Simulation summary

Within r2SCAN+U, LaVO3 in Imma is found to have a magnetic moment of 0.00 Bohr magnetons per atom.
tetragonal ThNi8BeSi4 in I4/mcm was studied in DFT-PBEsol, where its magnetic moment equals 0.00 Bohr magnetons per atom.
In the lab, TlAlF4 (tetragonal, P4/mmm) shows a density of 6.09 g/cm³. Within DFT-PBE, tetragonal TlAlF4 in I-42m is found to have a crystallographic density Dx of 4.02 g/cc, an energy above the convex hull of competing phases of 45 meV/atom and a cohesive energy of 4.61 eV per atom.
Ru3SnB in Pm-3m was studied in DFT-PBE, where its formation energy from the elements equals -0.05 eV per atom.
Within r2SCAN+U, triclinic V5O6 in P-1 is found to have a maximum atomic magnetic moment μ_max of 1.99 Bohr magnetons, a saturation magnetisation μ_0M_s of 0.00 T and an energy of the lowest non-ferromagnetic order relative to the ferromagnetic state of -200.3 meV per magnetic atom.
monoclinic TlV(SO4)2 in C2/m was studied in DFT-r2SCAN, where its volume equals 14.5 A^3/atom.
Within DFT-r2SCAN, tetragonal Ti2Ni2In in P4/mbm is found to have a formation energy from the elements of -0.44 eV per atom.
rhombohedral CoFeO3 in R3c was studied in DFT-PBE, where its volume equals 9.3 A^3/atom.